r²SCAN predicts that Rh2SnP (rhodium tin phosphide) (P2_1/c) has an atomic volume of 15.9 Å³ per atom.
r2SCAN+U gives RbBe2PuCl8 (rubidium beryllium plutonium chloride) (R-3) an atomic volume of 26.0 Å³ per atom.